We ran ωB97M-V/SMD//B3LYP-D4 on Al–O bond cleavage in Al(OH)2(H2O)-OAl(OH)2(H2O) (a cluster model of Al2O3) by HCl in aqueous solution (microsolvated by 3 additional H2O, c(preassociated etchant) = 1 mol/L, entering ligand first adds to the metal center) (remark: this method missed its lab check; includes the metal's uptake of water; the metal may hold too few waters; forms with a further bridge, which can be much lower, were left out) and found that its relative Gibbs energy of the pre-reactive complex (25 °C, separated reactants as zero) is -57.8 kJ/mol, its first transition-state free energy referenced to the reactants at infinite separation (aluminum–chlorine bond formation, 25 °C) is -10.4 kJ/mol, its Gibbs free energy change from the separated reactants to the bond-intact intermediate bearing a new non-water ligand on the metal center at 25 °C is -39.0 kJ/mol, its ΔG of TS2 vs. separated reactants (Al–O cleavage, 25 °C) is 4.2 kJ/mol and its Gibbs energy ΔG of the post-reactive complex relative to the reactants at infinite separation (25 °C) is -16.0 kJ/mol.
We ran ωB97M-V/C-PCM//B3LYP-D4 on the aqueous cleavage of the Ge-O bond of Ge(OH)2F-OSiH3 (a cluster model of SiGe's oxide) by F⁻ (3 further explicit waters, etchant at 1 mol/L, associative path) (remark: this method missed its lab check) and found that its relative Gibbs energy of the pre-reactive complex (25 °C, separated reactants as zero) is 5.1 kJ/mol, its first transition-state free energy referenced to the reactants at infinite separation (germanium–fluorine bond formation, 25 °C) is 13.0 kJ/mol, its free-energy difference at 25 °C (first intermediate, an adduct, minus separated reactants) is -32.4 kJ/mol, its ΔG‡(TS2) with respect to the separated reactants for Ge–O bond formation at 25 °C is -11.7 kJ/mol, its relative Gibbs energy of the adduct INT2 (25 °C, separated reactants as zero) is -11.4 kJ/mol and its G(TS3, 2 H transfers) − ΣG(isolated reactants) at 25 °C is 24.4 kJ/mol.
We ran LC-ωPBE-D3(BJ)/SMD//B3LYP-D4 on NH3-promoted Si–N hydrolysis of the silicon nitride model cluster Si(NH2)3-NHSiH3 in water (3 extra explicit H2O, [etchant] = 1 M, associative pathway) (remark: this method missed its lab check) and found that its relative Gibbs energy of the pre-reactive complex (25 °C, separated reactants as zero) is 14.9 kJ/mol, its G_rel of the intermediate (adduct, 25 °C, separated reactants as reference) is 65.6 kJ/mol, its ΔG(TS2, Si–N cleavage + H transfer) vs. separated reactants at 25 °C is 58.2 kJ/mol and its Gibbs energy ΔG of the post-reactive complex relative to the reactants at infinite separation (25 °C) is -34.4 kJ/mol.
We ran PBE0-D3(BJ)/SMD//B3LYP-D4 on the aqueous cleavage of the Si-Ge bond of SiH(GeH3)2-GeH3 (a cluster model of SiGe) by OH⁻ (3 further explicit waters, etchant at 1 mol/L, associative path) (remark: this method missed its lab check) and found that its relative Gibbs energy of the pre-reactive complex (25 °C, separated reactants as zero) is 33.1 kJ/mol, its first transition-state free energy referenced to the reactants at infinite separation (silicon–oxygen bond formation, 25 °C) is 60.9 kJ/mol, its free-energy difference at 25 °C (first intermediate, an adduct, minus separated reactants) is 35.2 kJ/mol, its G_rel of intermediate 2 after bond scission and attachment of a new group to the center (25 °C, reference: separated reactants) is 34.2 kJ/mol, its ΔG(TS3, H transfer) vs. separated reactants at 25 °C is 34.0 kJ/mol and its Gibbs energy ΔG of the post-reactive complex relative to the reactants at infinite separation (25 °C) is -26.4 kJ/mol.
When Si–O bond cleavage in Si(OSiH3)(OH)2-OH (a cluster model of SiO2) by HF2⁻ in aqueous solution (3 extra explicit H2O, [etchant] = 1 M, associative pathway) is calculated with PBE0-D3(BJ)/SMD//B3LYP-D4 (remark: this method missed its lab check), the relative Gibbs energy of the pre-reactive complex (25 °C, separated reactants as zero) is 1.1 kJ/mol, the Gibbs free energy of the first transition state (Si-F bond formation and H transfer) relative to the separated reactants at 25 °C is 49.2 kJ/mol, the free-energy difference at 25 °C (first intermediate, an adduct, minus separated reactants) is 32.3 kJ/mol, the ΔG(TS2, 2 H transfers) vs. separated reactants at 25 °C is 38.5 kJ/mol, the relative Gibbs energy of the adduct INT2 (25 °C, separated reactants as zero) is 30.1 kJ/mol and the ΔG‡ for Si-O bond cleavage via TS3 measured from the separated reactants at 25 °C is 34.5 kJ/mol.
We ran PBE0-D3(BJ)/SMD//B3LYP-D4 on the OH⁻-induced splitting of the Si–N bond of the water-solvated silicon nitride cluster Si(NH2)3-NH2 (3 extra explicit H2O, [etchant] = 1 M, associative pathway) (remark: this method missed its lab check) and found that its relative Gibbs energy of the pre-reactive complex (25 °C, separated reactants as zero) is 26.3 kJ/mol, its first transition-state free energy referenced to the reactants at infinite separation (silicon–oxygen bond formation, 25 °C) is 73.6 kJ/mol, its free-energy difference at 25 °C (first intermediate, an adduct, minus separated reactants) is 44.4 kJ/mol, its ΔG‡(TS2, H transfer) measured from the separated reactants at 25 °C is 41.2 kJ/mol, its relative Gibbs energy of the adduct INT2 (25 °C, separated reactants as zero) is 30.1 kJ/mol and its Gibbs energy ΔG of the post-reactive complex relative to the reactants at infinite separation (25 °C) is -35.9 kJ/mol.
When the aqueous cleavage of the Sb-O bond of Sb(OH)2-OSb(OH)2 (a cluster model of the native oxide of a III-V compound of Sb) by acid hydrolysis with H3O⁺ (3 further explicit waters, etchant at 1 mol/L, associative path) is calculated with ωB97M-V/C-PCM//B3LYP-D4 (remark: this method missed its lab check; probably too high, as the hydronium must stay beside the bond), the relative Gibbs energy of the pre-reactive complex (25 °C, separated reactants as zero) is 32.7 kJ/mol, the free-energy difference at 25 °C (first intermediate, an adduct, minus separated reactants) is 16.3 kJ/mol, the ΔG‡(TS2, H transfer) measured from the separated reactants at 25 °C is 33.5 kJ/mol, the relative Gibbs energy of the adduct INT2 (25 °C, separated reactants as zero) is 26.9 kJ/mol, the ΔG(TS3, H transfer) vs. separated reactants at 25 °C is 21.0 kJ/mol and the Gibbs energy of the third reaction intermediate (adduct) minus the summed Gibbs energies of the individual reactants at 25 °C is 13.9 kJ/mol.
When Si-Ge bond oxidation in an aqueous medium with H2O2 as the oxidizing agent (SiGe represented by a Si(GeH3)2(OH)-GeH3 cluster) (3 additional explicit water molecules, 1 M etchant, stepwise oxidation) is calculated with LC-ωPBE-D3(BJ)/SMD//B3LYP-D4 (remark: this method missed its lab check), the relative Gibbs energy of the pre-reactive complex (25 °C, separated reactants as zero) is 19.2 kJ/mol, the free-energy difference at 25 °C (first intermediate, an adduct, minus separated reactants) is 87.2 kJ/mol, the ΔG‡(TS2, H transfer) measured from the separated reactants at 25 °C is 91.6 kJ/mol, the relative Gibbs energy of the adduct INT2 (25 °C, separated reactants as zero) is 81.0 kJ/mol, the Gibbs energy of the third transition state relative to the separated reactants (Ge-O forms, Si-Ge breaks, O-O breaks and 3 H transfers, 25 °C) is 110.1 kJ/mol and the Gibbs energy ΔG of the post-reactive complex relative to the reactants at infinite separation (25 °C) is -423.1 kJ/mol.
We ran LC-ωPBE-D3(BJ)/SMD//B3LYP-D4 on Si–O bond cleavage in Si(OSiH3)3-OH (a cluster model of SiO2) by HCl in aqueous solution (direct reaction with 1 M pre-associated etchant without forming an adduct, 3 extra explicit solvent waters) (remark: this method missed its lab check) and found that its relative Gibbs energy of the pre-reactive complex (25 °C, separated reactants as zero) is 22.1 kJ/mol, its free-energy barrier from the separated reactants at 25 °C for forming Si–Cl and breaking Si–O with 2 H transfers is 79.4 kJ/mol and its Gibbs energy ΔG of the post-reactive complex relative to the reactants at infinite separation (25 °C) is 54.2 kJ/mol.
When Ge–Sn bond cleavage in GeH3-SnH3 (a cluster model of GeSn) by OH⁻ in aqueous solution (1 M etchant, +3 explicit H2O, direct reaction, no adduct formed) is calculated with LC-ωPBE-D3(BJ)/SMD//B3LYP-D4 (remark: this method missed its lab check), the relative Gibbs energy of the pre-reactive complex (25 °C, separated reactants as zero) is 30.2 kJ/mol, the free energy of TS1 (forming Ge-O, breaking Ge-Sn) relative to isolated reactants at 25 °C is 86.7 kJ/mol, the Gibbs free energy change from the separated reactants to the bond-cleaved intermediate bearing a new group on the central atom at 25 °C is 75.7 kJ/mol, the ΔG‡(TS2, H transfer) measured from the separated reactants at 25 °C is 112.4 kJ/mol and the Gibbs energy ΔG of the post-reactive complex relative to the reactants at infinite separation (25 °C) is 44.5 kJ/mol.
When the hydrolytic splitting of the Ge–Ge bond of the Ge model cluster Ge(GeH3)(OH)2-GeH3 in water with the help of H3PO4 (1 M etchant, +3 explicit H2O, direct reaction, no adduct formed) is calculated with r2SCAN-D4/SMD//B3LYP-D4 (remark: this method missed its lab check), the relative Gibbs energy of the pre-reactive complex (25 °C, separated reactants as zero) is 4.0 kJ/mol, the Gibbs free energy change from the separated reactants to the bond-cleaved intermediate bearing a new group on the central atom at 25 °C is 123.4 kJ/mol, the ΔG(TS2, 2 H transfers) vs. separated reactants at 25 °C is 124.6 kJ/mol and the Gibbs energy ΔG of the post-reactive complex relative to the reactants at infinite separation (25 °C) is 3.4 kJ/mol.
We ran PBE0-D3(BJ)/SMD//B3LYP-D4 on the aqueous cleavage of the Si-O bond of Si(OH)-O at a bridgehead of the cage Si(OSiH2O)3SiH (a cluster model of SiO2) by HF (3 further explicit waters, etchant at 1 mol/L, associative path) (remark: this method missed its lab check) and found that its relative Gibbs energy of the pre-reactive complex (25 °C, separated reactants as zero) is 23.7 kJ/mol, its Gibbs free energy of the first transition state (Si-F bond formation and H transfer) relative to the separated reactants at 25 °C is 61.9 kJ/mol, its G_rel of the intermediate (adduct, 25 °C, separated reactants as reference) is 50.7 kJ/mol and its Gibbs energy ΔG of the post-reactive complex relative to the reactants at infinite separation (25 °C) is -1.3 kJ/mol.
When the hydrolytic splitting of the Ge–Ge bond of the Ge model cluster Ge(GeH3)(OH)2-GeH3 in water with the help of HF (1 M etchant, +3 explicit H2O, direct reaction, no adduct formed) is calculated with ωB97M-V/SMD//B3LYP-D4 (remark: this method missed its lab check), the relative Gibbs energy of the pre-reactive complex (25 °C, separated reactants as zero) is 17.1 kJ/mol, the Gibbs energy of the first transition state relative to the separated reactants (Ge-O forms, Ge-Ge breaks and 3 H transfers, 25 °C) is 144.6 kJ/mol, the Gibbs free energy change from the separated reactants to the bond-cleaved intermediate bearing a new group on the central atom at 25 °C is 140.7 kJ/mol, the ΔG(TS2, 2 H transfers) vs. separated reactants at 25 °C is 147.5 kJ/mol and the Gibbs energy ΔG of the post-reactive complex relative to the reactants at infinite separation (25 °C) is 9.9 kJ/mol.
We ran PBE0-D3(BJ)/SMD//B3LYP-D4 on the aqueous cleavage of the Sn-N bond of Sn(OH)3-NHSn(OH)3 (a cluster model of the oxidised surface of a nitride of Sn) by water (3 further explicit waters, in pure water, hydrolysis) (remark: this method missed its lab check; includes the metal's uptake of water; the metal may hold too few waters; forms with a further bridge, which can be much lower, were left out) and found that its relative Gibbs energy of the pre-reactive complex (25 °C, separated reactants as zero) is -80.2 kJ/mol, its activation free energy ΔG‡ for breaking the Sn-N bond at 25 °C (referenced to infinitely separated reactants) is -28.7 kJ/mol and its Gibbs energy ΔG of the post-reactive complex relative to the reactants at infinite separation (25 °C) is -82.9 kJ/mol.
When the aqueous cleavage of the Si-O bond of Si(OH)2(O⁻)-OSiH3 (a cluster model of SiO2 in an alkali) by HF2⁻ (3 extra explicit H2O, [etchant] = 1 M, associative pathway) is calculated with DLPNO-CCSD(T)/CBS//B3LYP-D4 plus ωB97M-V/SMD solvation (remark: this method missed its lab check; continuum solvation is poor at so high a charge), the relative Gibbs energy of the pre-reactive complex (25 °C, separated reactants as zero) is -26.1 kJ/mol, the first transition-state free energy referenced to the reactants at infinite separation (silicon–fluorine bond formation, 25 °C) is 10.4 kJ/mol, the G_rel of the intermediate (adduct, 25 °C, separated reactants as reference) is -10.2 kJ/mol, the ΔG of TS2 vs. separated reactants (Si–O cleavage, 25 °C) is 29.5 kJ/mol and the Gibbs energy ΔG of the post-reactive complex relative to the reactants at infinite separation (25 °C) is -13.3 kJ/mol.
When Ga-As bond oxidation in an aqueous medium with Cl2 as the oxidizing agent (GaAs represented by a Ga(OH)2(H2O)-AsH2 cluster) (3 further explicit waters, etchant at 1 mol/L) is calculated with PBE0-D3(BJ)/SMD//B3LYP-D4 (remark: this method missed its lab check; includes the metal's uptake of water; the metal may hold too few waters), the relative Gibbs energy of the pre-reactive complex (25 °C, separated reactants as zero) is -2.6 kJ/mol and the Gibbs energy ΔG of the post-reactive complex relative to the reactants at infinite separation (25 °C) is -294.2 kJ/mol.